First-principles data

1. monoclinic Cu1 Nb2 Se6 in C2/m: SCAN+rVV10 (remark: doubtful: it includes the strain energy of another functional's geometry) heat of formation -0.66 eV per atom
2. V2GaC in P63/mmc: GAM calculated band gap 0.00 eV